Calculated properties

formula  case  method  remark  result
MoF6 + HI + H2 thermal ALD of Mo on an Mo(110) substrate, reactants dosed in the order listed  doses: 10 Pa for 2 s then 100 Pa for 10 s then 100 Pa for 10 s, with 5 s purges  a mean-field microkinetic model on r²SCAN+rVV10//rev-vdW-DF2 (worse than guessing on published processes)  this model missed its lab check; self-limited growth  net Mo GPC at 300 °C 0.26 atoms/nm²
Mo(C6H6)2-then-SiH2I2 thermal ALD of MoSi2 on Mo/Si-terminated tetragonal MoSi2 (110)  doses: 10 Pa for 2 s then 100 Pa for 10 s, with 5 s purges  a mean-field microkinetic model on optB88-vdW//rev-vdW-DF2 (worse than guessing on published processes)  this model missed its lab check; the model has no sink for the precursor's carbon, so any that stays limits growth; no growth of MoSi2, with solid SiC favoured; that may be false, as this functional puts deposition too far uphill  net Mo GPC at 200 °C 0.00 atoms/nm²; net Si GPC at 200 °C 0.00 atoms/nm²; net Mo GPC at 300 °C 0.00 atoms/nm²; net Si GPC at 300 °C 0.00 atoms/nm²